Formula	Case	Functional	Remark	Result
attack of HF2⁻(aq) that breaks the Hf–O bond of HfF3-OSi(OH)3 (a cluster representing hafnium silicate)	3 additional explicit H₂O, etchant at 1 mol L⁻¹, path starting with binding of the new group at the metal center	LC-ωPBE-D3(BJ)/SMD//B3LYP-D4	this method missed its lab check; in ωB97M-V/SMD it lies below a neighboring minimum, so is no barrier from that side; includes the metal's uptake of water; the metal may hold too few waters; forms with a further bridge, which can be much lower, were left out	Gibbs free energy change at 25 °C from the isolated reactants to the third transition state (transfer of hydrogen) -133.1 kJ/mol
the aqueous cleavage of the Al-As bond of AlCl2(H2O)-AsH2 (a cluster model of AlAs) by HCl	3 further explicit waters, etchant at 1 mol/L, its parts already together, a path on which the metal first binds the new group	r2SCAN-D4/SMD//B3LYP-D4	this method missed its lab check; the vibrations don't confirm a saddle; includes the metal's uptake of water; the metal may hold too few waters	Gibbs free energy of TS3 (Al-As bond cleavage) relative to the separated reactants at 25 °C -47.1 kJ/mol
NH3-promoted aqueous hydrolysis of SiH3-H at the Si-H bond	plus 3 explicit H2O, etchant conc. 1 M, proceeding associatively	PBE0-D3(BJ)/SMD//B3LYP-D4	this method missed its lab check; in ωB97M-V/SMD it lies below a neighboring minimum, so is no barrier from that side	Gibbs free energy change at 25 °C from the isolated reactants to the third transition state (transfer of hydrogen) 67.5 kJ/mol
hydrolysis of the Si-Si bond in Si(SiH3)F2-SiH3 (a cluster model of silicon) in aqueous solution	associative route in pure H₂O, 6 explicit waters in addition to the reactants	LC-ωPBE-D3(BJ)/SMD//B3LYP-D4	this method missed its lab check; in ωB97M-V/SMD it lies below a neighboring minimum, so is no barrier from that side	ΔG‡ of TS3 (step with 2 H transfers) with respect to the separated reactants at 25 °C 74.0 kJ/mol